Computed values

We ran optB86b-vdW on Re substituting for Hf in rock-salt HfN (Fm-3m) (1 in 16) and found that its DOS near E_F (about ±0.4 eV) is 0.314 states/eV per atom.
When Mg2Co4AsP3 (Amm2) is calculated with GGA-PBEsol, the DOS near E_F (about ±0.4 eV) is 0.600 states/eV per atom, the G_VRH is 57.30 GPa, the aggregate Young's modulus Y (VRH) is 152.9 GPa, the highest Γ-point phonon frequency of the simulation cell is 477.9 cm^-1, the mixing energy relative to MgCo2P2 and MgCo2As2 in the I4/mmm structure is 10.38 meV atom⁻¹ and the isotropic Poisson ratio (VRH) is 0.334.
When titanium on the scandium site in ZnNi3Sc2 (P6_3/mmc) (1 in every 12 substituted) is calculated with HSE12s, the DOS near E_F (about ±0.4 eV) is 0.499 states/eV per atom.
We ran SOGGA on Ga substituting for Sb in Hf4Bi2SbP (P-3m1) (1 in 4) and found that its DOS near E_F (about ±0.4 eV) is 0.415 states/eV per atom.